Computed values

1. HBr-covered rutile SnO2(110) (0.8 HBr/nm², initially bare), in-plane supercell area: 1.29 nm2: r2SCAN+rVV10 (remark: sensitive to the slab's thickness) mean Bader charge before the modification (surface O bonded to 1 H of the added atoms) -1.22 e, mean Bader charge after the modification (surface O bonded to 1 H of the added atoms) -1.27 e, mean length of the intact back bonds to Sn before the modification (surface O bonded to 1 H of the added atoms) 1.978 Å, mean length of the intact back bonds to Sn after the modification (surface O bonded to 1 H of the added atoms) 2.111 Å
2. mono-H-terminated diamond(100)-(2×1) with one H per dimer atom, etch step (*C)2(*CH)CH + H2O(g) → (*C)2CH(OH) + *CH2 (H2O breaking the C-C dimer bond), lateral cell size: 1.01 nm²: rev-vdW-DF2//r2SCAN+rVV10 (remark: not checked against measurements) adsorption energy before reaction (negative if bound) -0.12 eV, reaction energy (from the separated reactants to the product) 1.69 eV
3. amorphous In-Ga mixed oxide with a molar In-to-Ga ratio of 1:2, Ga atom (bonded to 5 O; 3.97 Å from the defect) at an O vacancy (charge +2; the missing O was bonded to 3 Ga; nearest metals Ga at 1.8 Å, Ga at 2.1 Å, Ga at 2.8 Å, In at 3.1 Å and Ga at 3.5 Å): r²SCAN (remark: not checked against measurements; a learned potential made the glass; without the cell's charged background, about 0.2 eV higher per unit of positive charge; with the core hole its sign may differ) initial-state Ga 1s binding-energy shift (relative to its element's mean in the defect-free film) 0.12 eV, initial-state Ga 1s binding-energy shift (relative to the same atom without the defect) 0.28 eV
4. reaction of HF with MoO2(OH)–OMoO2OH (model compound for MoO3) that cleaves the Mo–O linkage in aqueous solution, 1 further explicit water, [etchant] = 1 M, path with the metal binding the incoming group first: r2SCAN-D4/SMD//B3LYP-D4 (remark: this method missed its lab check; no saddle was found, so a constrained structure stands in for it; includes the metal's uptake of water; the metal may hold too few waters; forms with a further bridge, which can be much lower, were left out) Gibbs energy of the second transition state relative to the separated reactants (Mo-O breaks, 25 °C) 21.3 kJ/mol
5. NH2/NH-terminated β-Si3N4(0001) (6.0 NH2/nm², 6.0 NH/nm²), etch step (*N)2(*NH)Si(OH) + H2O(g) + H2O(g) → (*N)(*NH)Si(OH)2 + *NH + H2O(g) (H2O breaking the Si-N back bond (to *N), with a second H2O as the proton's relay), lateral cell size: 1.50 nm²: HSE06-D3(BJ)//r2SCAN+rVV10 (remark: r2SCAN+rVV10 missed its lab check on barriers; a lower path may exist) activation barrier (from the adsorbed state) 2.18 eV, transition-state energy (relative to the separated reactants) 1.16 eV, reverse barrier (from the adsorbed products) 0.47 eV, overall barrier (largest rise from any state to a later one, desorption included) 2.18 eV
6. Cl substituting for Al at the Σ5 (310)[001] symmetric tilt grain boundary in θ-CuAl2, number of solute atoms per unit GB area = 1.1 nm⁻²: GGA-PBEsol (remark: not checked against measurements; may include another fault beside the boundary) segregation energy from the same sort of site in bulk CuAl2 (negative if bound) (most stable site) -1.40 eV
7. hydroxylated m-ZrO2(001) with 7.5 bridging OH/nm², band of the O-H stretch of OH bonded to two Zr (3 modes per cell) at the reacting site before the step O-H* + MoO2Cl2 → O-MoO2Cl* + HCl, slab model with a cell area of 1.1 nm²: rev-vdW-DF2 (remark: such values missed their lab check in r2SCAN+rVV10) harmonic wavenumber (intensity-weighted mean) 3687 cm-1
8. bare non-crystalline Al2O3, surface O atom (bonded to Al, and to C of the adsorbate; 0.6 Å above the adsorbate-free surface's top heavy atom) beside reacted CF2 (split into CF (on Al and O) and F (on Al)), surface concentration Γ = 0.90 nm⁻²: HSE06 ΔSCF on r2SCAN+rVV10 geometries (remark: its lab check passed, but had no case like this; one small patch, and a learned potential made the glass; other products may be lower; less sure, as electrons probably drifted into a level that the hole pulls down) core-level O 1s binding energy (from the vacuum level of the adsorbate-free surface, calibrated to one measured line) 539.67 eV, core-level O 1s binding-energy shift (relative to the substrate's own line) 2.85 eV
9. Cu (Fm-3m), Co-Mn pair (Co on Cu's site and Mn on Cu's site), 108-site supercell, 4.38 Å apart, on lattice sites 4.37 Å apart, sharing 2 host neighbours, parallel moments: r²SCAN (remark: not checked against measurements; a lower filling of the d orbitals may be missing) energy of another magnetic state above this one (with antiparallel moments) 0.020 eV
10. hexagonal Pd2Si (P-62m), titanium diffusion by exchange with a vacancy, substitutional on the Pd site, paired with V_Pd: PBEsol on r2SCAN geometries magnetic moment of Ti (at the transition state) 0 μB
11. perovskite BaZrO3 with 1 Mg_Zr and 2 Ta_Zr substitutions in 8 formula units, most stable ordering identified (P4/mmm), optimized at zero stress: r2SCAN+rVV10 (remark: not checked against measurements; its symmetry isn't settled) mean bond length of Ba 2.933 Å, shortest bond of Ba 2.852 Å, effective coordination number of Ba 11.9, largest displacement of Ba from its ideal site 0.10 Å, mean bond length of Mg 2.139 Å, shortest bond of Mg 2.066 Å
12. ZrN(100) surface carrying 19.1 adsorbed fluorine atoms per nm², with no adsorbates beforehand, removal of one surface atom as ZrF4(g), in-plane supercell area: 0.84 nm2: r2SCAN+rVV10 (remark: not checked against measurements; a rebuilt layer, which a real surface needn't reach; an upper bound; the slab may be too thin) removal energy (at the easiest site found, with any ligands taken from the surface) 3.10 eV
13. reaction Ir(MeCp)(cod)* → Ir(MeCp)* + cod* on Ir(111) precovered with 3.7 NH per nm², 1.61 nm² cell, cod: 1,5-cyclooctadiene: harmonic transition-state theory on r2SCAN+rVV10//rev-vdW-DF2 (remark: the same calculation in rev-vdW-DF2 missed its lab check on clean surfaces' barriers; the layer has a lower arrangement that the search missed; the layer rearranges into a higher form than its reference, and a lower one may exist; the search may have missed a lower arrangement of the layer; the path may rise further; only an estimate, as no saddle converged; may be too fast, as any rise to the separated fragments isn't counted) log10 of the forward rate constant in s⁻¹ (200 °C) -14.3, log10 of the forward rate constant in s⁻¹ (300 °C) -9.3, log10 of the forward rate constant in s⁻¹ (400 °C) -5.8, log10 of the reaction probability per collision from the gas (300 °C, if the layer doesn't block it) -16.1
14. (Mg, Zr)-codoped wurtzite AlN (12.5% and 12.5% of cation sites, respectively) with the dopants ordered into continuous columns parallel to c, Al36Mg6Zr6N48 cell at zero stress, uniform ferroelectric switching through the h-BN-like structure: LDA (remark: the same calculation in r2SCAN+rVV10 missed its lab check; real films switch at far lower fields) intrinsic coercive field from the path's steepest slope (forward) 18.2 MV/cm, intrinsic coercive field from the path's steepest slope (backward) 17.5 MV/cm
15. InGaZnO4 (amorphous, clean surface), etch step F2(g) → F (on 1 O) + F (on 2 Zn) (F2 breaking its F-F bond), lateral cell size: 1.16 nm²: HSE06-D3(BJ)//r2SCAN+rVV10 (remark: one patch of a glass that a learned potential made) theoretical gap of the thin slab with its surface states (before the step) 2.99 eV, highest occupied level of the slab (before the step, relative to vacuum) -8.03 eV, lowest unoccupied level of the slab (before the step, relative to vacuum) -5.04 eV
16. gaseous Ru(allyl)I(CO)2, name: (allyl)dicarbonyliodoruthenium: binary-encounter-Bethe (BEB) theory on G0W0 levels//ωB97X-D3(BJ) (remark: not checked against measurements) total electron-impact ionization cross section at 70 eV 25.4 Å², total electron-impact ionization cross section at 100 eV 24.6 Å², total electron-impact ionization cross section at 200 eV 19.5 Å², total electron-impact ionization cross section at 500 eV 11.5 Å², total electron-impact ionization cross section at 1000 eV 7.00 Å²
17. 4H-SiC (P63mc), C on Si's site next to Cl on C's site, 4H polytype, charge +2, spin 1/2, on the hexagonal site of Si and the quasi-cubic site of C, about Cs symmetry, nucleus: Cl with 3 Si at 2.22 to 2.27 Å and 1 C at 2.53 Å, part of the defect, 2.53 Å from the atom with the most spin: DD-PBE0 on HSE06 geometries (remark: the isotropic part lacks core polarization) isotropic ³⁵Cl hyperfine coupling a 59.7 MHz, axial ³⁵Cl hyperfine coupling b (A∥ = a + 2b) 1.29 MHz
18. V_P near the interface of HfO2 with the In-terminated (001) face of InP, 2.0 Å into the InP from interface 2, the lower cation-terminated (001) face of InP against HfO2, at a site bonded to 4 In: TASK (remark: one site in one model; the same calculation in HSE06 missed its lab check) transition level above valence band of InP (+3/+1) 0.17 eV
19. monoclinic Ga2O3, point defect Ta_{Ga}, 6-fold O-coordinated Ga site, mean distance 2.00 Å, total magnetic moment 0 μB for q = +2 and 1 μB for q = +1: HSE (remark: such values missed their lab check) relaxation energy (charge +2, from the geometry of charge +1) 1.07 eV, Huang Rhys factor (charge +2, from the geometry of charge +1) 21, effective phonon energy (charge +2, along the +2/+1 configuration coordinate) 45 meV, effective phonon energy (charge +1, along the +2/+1 configuration coordinate) 44 meV
20. F-43m SiGe with [Mg_Ge] = 1.5×10²¹ cm⁻³ (6.25% of Ge sites), neutral dopants arranged periodically in an ordered alloy, fixed undoped r2SCAN cell, without spin-orbit interaction: r²SCAN (remark: not checked against measurements) shift on doping of the lowest level into which the valence band edge splits -0.740 eV, spectral weight of the lowest level into which the valence band edge splits 23 %, shift on doping of the second-lowest level into which the valence band edge splits 0.433 eV, spectral weight of the second-lowest level into which the valence band edge splits 74 %
21. the gas-phase dissociative electron attachment e⁻ + MoCl3(NMe2) → MoCl2(NMe2)⁻ + Cl: CCSD(T)//ωB97X-D3(BJ) (remark: not checked against measurements) thermochemical threshold energy at 0 K 2.09 eV
22. reaction HI* → H* + I* on Rh(111) precovered with 1.9 acac per nm², 1.57 nm² cell, acac: acetylacetonate: r2SCAN+rVV10//rev-vdW-DF2 (remark: the same calculation in rev-vdW-DF2 missed its lab check on clean surfaces' barriers; any barrier to entering the layer is left out; the saddle is mainly another motion than the bond's breaking; the slab's lower magnetic state isn't used) energy of the transition state relative to the gas-phase reactant -0.75 eV
23. amorphous In-Zn mixed oxide with a molar In-to-Zn ratio of 5:1, O atom (bonded to 4 In; 3.83 Å from the defect) at interstitial H (charge +1; as a hydroxyl; nearest metals In at 2.6 Å, In at 2.6 Å, In at 2.6 Å, In at 2.8 Å and Zn at 2.8 Å): r²SCAN (remark: not checked against measurements; a learned potential made the glass; includes a lasting rearrangement of the glass; without the cell's charged background, about 0.2 eV higher per unit of positive charge; with the core hole its sign may differ) initial-state O 1s binding-energy shift (relative to its element's mean in the defect-free film) 0.02 eV, initial-state O 1s binding-energy shift (relative to the same atom without the defect) -0.07 eV
24. gaseous SiFCl, name: chlorofluorosilylene: G0W0@ωB97X-D3(BJ)//ωB97X-D3(BJ) binding energy of occupied level 1 (counted from the highest, with levels of like energy grouped) 10.6 eV, binding energy of occupied level 2 (counted from the highest, with levels of like energy grouped) 12.5 eV, binding energy of occupied level 3 (counted from the highest, with levels of like energy grouped) 12.7 eV, binding energy of occupied level 4 (counted from the highest, with levels of like energy grouped) 15.3 eV, binding energy of occupied level 5 (counted from the highest, with levels of like energy grouped) 16.4 eV, binding energy of occupied level 6 (counted from the highest, with levels of like energy grouped) 18.9 eV